Calculated properties

Cu$_5$In$_2$Sn intermetallic [I4/mmm] | r²SCAN | calculated bandgap energy 0.00 eV
MgSn$_2$O$_3$ (magnesium tin oxide) [P3m1] | GW (G₀W₀@HSE06) | calculated bandgap energy 2.49 eV
Pb$_4$CdS$_3$Se$_2$ [I4/mmm] | HSEsol | calculated bandgap energy 0.76 eV
Hf$_2$ZrMoN$_2$ (hafnium zirconium molybdenum nitride) [Amm2], on the lattice of Hf2TiMoN2 | PBEsol | calculated bandgap energy 0.00 eV
C15 CaIr$_2$ [Fd-3m] | r²SCAN | calculated bandgap energy 0.00 eV [experiment: band gap = 0 eV (C15, a metal, no gap)]
Mg$_3$Ga$_2$O$_6$ (magnesium gallium oxide) [R3m], on the lattice of Mg3In2O6 | HSEsol | calculated bandgap energy 3.09 eV
TeSe$_3$O [P1], +4.5% uniaxial strain along [010] | mTASK | calculated bandgap energy 1.80 eV
Ga3AlP2As2 [Fmm2], +0.5% biaxial strain in the (100) plane | PBEsol | calculated bandgap energy 1.09 eV
MnPdP [P4/nmm] | r²SCAN+rVV10 | calculated bandgap energy 0.00 eV
BaCaAl$_4$O$_8$ (barium calcium aluminum oxide) [Pm], -2.25% biaxial strain in the (100) plane | HSE12 | calculated bandgap energy 6.67 eV
BiIn$_2$FeO$_6$ (bismuth indium iron oxide) [R3] | evGW@r²SCAN (remark: not the ground state) | calculated bandgap energy 3.38 eV
Al2In2NPAs2 [Amm2] | TASK | calculated bandgap energy 0.77 eV
C6H14N4O4Te2 [P-1], at 1 GPa | HSE06+D3(BJ) | calculated bandgap energy 2.44 eV
La4GeSi3 [Pmm2], +1.5% biaxial strain in the (001) plane, other dimensions held | HISS | calculated bandgap energy 0.00 eV
K3NaAu2As2 [Pm], at 2 GPa | HSE06 | calculated bandgap energy 1.36 eV
In$_7$Zn$_5$ intermetallic [Pmm2], on the lattice of In7Sn5 | PBEsol | calculated bandgap energy 0.00 eV
Cu$_2$Al$_3$ intermetallic [I4/mmm] | rSCAN | calculated bandgap energy 0.00 eV
FeGa$_2$Al$_6$ intermetallic [P-62m], spins up-up-down | BEEF-vdW | calculated bandgap energy 0.00 eV
Ba$_2$MnSO$_6$ [P4/mmm] | PBEsol+DMFT (remark: not the ground state) | calculated bandgap energy 0.00 eV
SnZnSSe [P3m1], +1% biaxial strain in the (0001) plane | evGW0@r²SCAN | calculated bandgap energy 1.59 eV
Lu$_5$CSe$_4$ [I4], on the lattice of La5CSe4 | HSE06 | calculated bandgap energy 0.00 eV
In$_3$GaSe$_4$ (indium gallium selenide) [P3m1] | PBEsol+D3(BJ)+SOC | calculated bandgap energy 0.26 eV
C$_2$H$_6$Zn [P2$_1$/c] | HSE06+D3(BJ) | calculated bandgap energy 5.52 eV
Rb2Li2SeTe [P4mm] | vdW-DF3-opt1 | calculated bandgap energy 2.25 eV